Computed values

Task: estimate the r2SCAN+rVV10 result for the reaction Si-O + H2S → Si-SH + H-O of one molecule with one Si-O bond in SiO2 (amorphous) (TS, one representative site with initial d(Si–O) = 1.62 Å and ∠Si–O–Si = 142°, attacked Si neighbors 4 O, leaving O neighbors 2 Si) (remark: a learned potential made the glass).
Answer: Bader charge on the attacked Si atom 3.13 e, Bader charge on the leaving O atom -1.52 e, net Bader charge on the reacting molecule's S -0.49 e and q_Bader(transferred H) 0.53 e

Task: estimate the r2SCAN+rVV10 result for the reaction Si-H + H2 → Si-H + H2 of one molecule with one Si-H bond in hydrogenated amorphous silicon carbide (a-SiC:H, 42 at.% H, Si40C44H60 cell) (at one 1.5 Å bond picked as typical, with the attacked Si bonded to 1 H and 3 C, and the leaving H to 1 Si, before the molecule comes) (remark: the glass is a bond-switching model).
Answer: Bader charge on the attacked Si atom 2.65 e and Bader charge on the leaving H atom -0.67 e

Task: estimate the r2SCAN+rVV10 result for the reaction Si-CH3 + H2 → Si-H + CH4 of one molecule with one Si-CH3 bond in hydrogenated amorphous silicon carbonitride (a-SiCN:H, 39 at.% H, Si36N22C28H54 cell) (activated complex formed at one 1.87 Å bond taken as typical, where the attacked silicon bonds to 2 N and 2 C and the departing carbon to 3 H and 1 Si, making angles of 107°, 111° and 115° with the bond) (remark: the glass is a bond-switching model; other bonds change too).
Answer: Bader charge on the attacked Si atom 2.92 e, Bader charge on the leaving C atom -0.44 e, partial charge (Bader) on the attacking H of the molecule -0.44 e and q_Bader(transferred H) 0.09 e

Q: What does r2SCAN+rVV10 give for the reaction Si-CH3 + H2 → Si-H + CH4 of one molecule with one Si-CH3 bond in porous low-k organosilicate glass (SiCOH) with two methyl groups per three Si atoms (simulated as Si27C18O45H54) (before reaction, with the molecule adjacent to one 1.84 Å bond selected for low transition-state energy, the Si under attack bound to 3 O and 1 C, the leaving C to 3 H and 1 Si at 110°, 111° and 111° from the bond) (remark: the glass is a bond-switching model)?
A: The Bader charge on the attacked Si atom is 3.15 e, the Bader charge on the leaving C atom is -0.76 e, the partial charge (Bader) on the attacking H of the molecule is 0.00 e and the q_Bader(transferred H) is 0.00 e.

Task: estimate the r2SCAN+rVV10 result for the reaction Si-C + NH3 → Si-NH2 + H-C of one molecule with one Si-C bond in amorphous SiOCN containing 11 atomic percent hydrogen (modeled as Si40O40N18C10H14) (at one 1.88 Å bond picked as typical, with the attacked Si bonded to 2 O, 1 N and 1 C, and the leaving C to 2 H and 2 Si at angles of 106°, 106° and 129° to the bond, in the product) (remark: the glass is a bond-switching model).
Answer: Bader charge on the attacked Si atom 3.18 e, Bader charge on the leaving C atom -0.78 e, net Bader charge on the reacting molecule's N -1.67 e and q_Bader(transferred H) 0.04 e

Task: estimate the r2SCAN+rVV10 result for the reaction Si-H + NH3 → Si-NH2 + H2 of one molecule with one Si-H bond in amorphous SiN:H network in which H makes up 20% of the atoms (Si44N62H26 cell) (at one 1.46 Å bond picked as typical, with the attacked Si bonded to 1 H and 3 N, and the leaving H to 1 Si, in the product) (remark: the glass is a bond-switching model).
Answer: Bader charge on the attacked Si atom 3.08 e and net Bader charge on the reacting molecule's N -1.72 e

Task: estimate the r2SCAN+rVV10 result for the reaction Si-O + HCl → Si-Cl + H-O of one molecule with one Si-O bond in amorphous SiO2 with one OH group per six Si atoms (Si36O75H6 model) (activated complex for one scissile bond (1.64 Å, chosen for a low TS), attacked Si center bound to 4 O, leaving-group O to 2 Si at 125° to the scissile bond) (remark: the glass is a bond-switching model; the highest of 2 saddles; a higher saddle may lie on the way).
Answer: Bader charge on the attacked Si atom 3.23 e, Bader charge on the leaving O atom -1.56 e, net Bader charge on the reacting molecule's Cl -0.72 e and q_Bader(transferred H) 0.67 e

Q: What does r2SCAN+rVV10 give for the reaction Si-O + NH3 → Si-NH2 + H-O of one molecule with one Si-O bond in fluorosilicate glass (SiOF) with 7 atomic percent fluorine (model composition Si36F8O68) (single typical site, bond length 1.62 Å, target Si coordination: 4 O, leaving O coordination: 2 Si, bond angle at O: 141°, molecule alongside but not yet reacted) (remark: the glass is a bond-switching model)?
A: The Bader charge on the attacked Si atom is 3.27 e, the Bader charge on the leaving O atom is -1.63 e, the net Bader charge on the reacting molecule's N is -1.20 e and the q_Bader(transferred H) is 0.40 e.

Task: estimate the r2SCAN+rVV10 result for the reaction Si-O + NH3 → Si-NH2 + H-O of one molecule with one Si-O bond in silicon oxycarbide (amorphous, 9 at% C, 0 at% H, model formula Si42C10O64) (unreacted host alone, at one 1.67 Å bond selected for a low saddle-point energy, between the attacked Si (bonded to 4 O) and the leaving O (bonded to 2 Si, bond angle 158°)) (remark: the glass is a bond-switching model).
Answer: Bader charge on the attacked Si atom 3.26 e and Bader charge on the leaving O atom -1.63 e

Q: What does r2SCAN+rVV10 give for the reaction Si-Si + NH3 → Si-NH2 + H-Si of one molecule with one Si-Si bond in a-Si:H supercell of composition H12Si108 (hydrogen atomic fraction 10%) (at one 2.45 Å bond picked for a low product, with the attacked Si bonded to 1 H and 3 Si, and the leaving Si to 4 Si at angles of 109°, 119° and 122° to the bond, with the molecule beside it, before it reacts) (remark: a learned potential made the glass; other bonds change too)?
A: The Bader charge on the attacked Si atom is 0.55 e, the Bader charge on the leaving Si atom is 0.03 e, the net Bader charge on the reacting molecule's N is -1.32 e and the q_Bader(transferred H) is 0.44 e.